DFT results

Within r²SCAN+rVV10, La₂SiTe (R3̄m, rhombohedral) is found to have a resistivity times mean free path along worst axis of 259 ×10⁻¹⁶ Ω m².

Ta₃GeB₂ (P6₃/mmc, hexagonal) was studied in r2SCAN, where its resistivity times mean free path along worst axis equals 17.0 ×10⁻¹⁶ Ω m².

BaAgAl (C2/m, monoclinic) was studied in r2SCAN, where its resistivity times mean free path along worst axis equals 35.3 ×10⁻¹⁶ Ω m².

Within r2SCAN, Sc3NiRh (P21/m) is found to have a resistivity times mean free path along worst axis of 41.7 ×10⁻¹⁶ Ω m².